B1 InN
functional: PBE
Debye temperature derived from elastic moduli: 478.6 K
experiment: InN (P63mc): Debye temperature = 660 K (calorimetric, fit over narrow temperature range, heat capacity Debye fit)

Mg2HgSeTe2 [I-4m2]
functional: PBEsol+D3
Debye temperature derived from elastic moduli: 152.3 K

Ga3As2Sb [Imm2]
functional: PET-OMAD-S (machine-learned potential)
Debye temperature derived from elastic moduli: 293.2 K

Ga5AlP4As2 [Cm, monoclinic]
functional: MACE-MPA-0 (machine-learned potential)
Debye temperature derived from elastic moduli: 379.1 K

delta-WN
functional: r2SCAN
Debye temperature derived from elastic moduli: 523.2 K

alpha-MoB2 [P6/mmm]
functional: BLYP
Debye temperature derived from elastic moduli: 724.5 K
experiment: MoB2 (phase not stated): Debye temperature = 534 K (calorimetric, low temperature, acoustic modes only convention, low-temperature heat capacity)

Zr3GeO8 [Cmmm, orthorhombic]
functional: r2SCAN
Debye temperature derived from elastic moduli: 643.1 K

Be [Fm-3m]
functional: PBE
Debye temperature derived from elastic moduli: 1327 K
experiment: Be (P63/mmc): Debye temperature = 1000 K (calorimetric, specific heat)

HLuO2 [Pmn21, orthorhombic]
functional: PBE
Debye temperature derived from elastic moduli: 421.9 K

ZrVCN [P4/mmm, tetragonal]
functional: PBEsol
remark: doubtful
Debye temperature derived from elastic moduli: 773.1 K

AgBiAsI [Pmc21, orthorhombic]
functional: PET-OMAD-S (machine-learned potential)
remark: doubtful: it relaxed to a cell whose proportions differ from the given one's by over 8%
Debye temperature derived from elastic moduli: 129.7 K

rhombohedral Sb [R-3m]
functional: PET-MAD-S 1.6 (machine-learned potential)
Debye temperature derived from elastic moduli: 192.1 K
experiment: Debye temperature = 211 K (rhombohedral)

lonsdaleite Si
functional: PW91
Debye temperature derived from elastic moduli: 628.5 K
experiment: Si (diamond, Fd-3m): Debye temperature = 658 K (below 4 K)

ordered Hg0.5Mg0.5S [P63mc, hexagonal]
functional: PBEsol
Debye temperature derived from elastic moduli: 209.7 K

B2 AuMn
functional: PBEsol
remark: not the ground state
Debye temperature derived from elastic moduli: 227.3 K

marcasite-type RuAs2 [Pnnm, orthorhombic]
functional: PBE
Debye temperature derived from elastic moduli: 462.6 K

hcp Ni [P63/mmc, hexagonal]
functional: ADP (force field)
Debye temperature derived from elastic moduli: 419.6 K
experiment: Ni (Fm-3m): Debye temperature = 375 K (coarse-grained)

Li2TaSbO6 [R-3, rhombohedral]
functional: AM05
Debye temperature derived from elastic moduli: 585.6 K

TiWC2 [P4/mmm]
functional: r2SCAN
Debye temperature derived from elastic moduli: 720.3 K

MgSb2O6 [Cmmm, orthorhombic]
functional: MACE-MPA-0 (machine-learned potential)
Debye temperature derived from elastic moduli: 559.3 K

In3Al3P5As [Pmm2, orthorhombic]
functional: GFN1-xTB (tight binding)
Debye temperature derived from elastic moduli: 306.6 K

RbCOF3 [P21/c, monoclinic]
functional: r2SCAN
Debye temperature derived from elastic moduli: 190.8 K

gallium phosphide (GaP) [R-3m, rhombohedral]
functional: PBE
Debye temperature derived from elastic moduli: 411.1 K
experiment: GaP (sphalerite, F-43m): Debye temperature = 446 K

RuFe intermetallic [R-3m, rhombohedral]
functional: PET-OMat-S (machine-learned potential)
remark: not the ground state
Debye temperature derived from elastic moduli: 434.5 K